When Mn-site vanadium in cubic TaMnCo2 (space group Fm-3m) (1 in 8) is calculated with PBEsol+DMFT, the largest screened d-shell local moment in the paramagnetic phase is 3.590 μB and the maximum short-time (τ = 0) d-shell moment is 3.744 μB.
We ran HSE06 on Ni-site Zn in half-Heusler UNiSn (1 in 8) (remark: doubtful: the cells may be in different spin or electronic states, so their differences needn't come from the stated change) and found that its electronic DOS in a window of about ±0.4 eV centered on the Fermi energy is 0.327 states/eV per atom.
When a neutral N vacancy (site 5 of 6) in Ga3AlB4N8 (space group Cm) (32-atom cell, from the pure elements) is calculated with MACE-MPA-0 (machine-learned potential) (remark: doubtful: it includes the strain energy of another functional's geometry), the formation enthalpy is 1.70 eV.
We ran SevenNet-l3i5+D3(BJ) (machine-learned potential) on Se-site P (site 3 of 4) in trigonal In8Te3Se4S (space group P3m1) (1 in 12) and found that its substitution energy is 1.30 eV.